According to r²SCAN+D3(BJ), AsGa<sub>8</sub>P<sub>7</sub> (R3) (remark: doubtful: it includes the strain energy of another functional's geometry) has a ΔE<sub>f</sub> of -0.3 eV/atom.

According to PBE+U, EuGa2Ge4 (Cmcm) has a V/N of 23 Å³ per atom.